* WMoRuCo [Pmmm]: PET-OMat-S (machine-learned potential) formation energy per atom 0.0 eV/atom